Simulation summary

Calculations on Mg2CoSe3 (No. 10) with r2SCAN+rVV10 yield a ΔH_f of -1.0 eV/atom.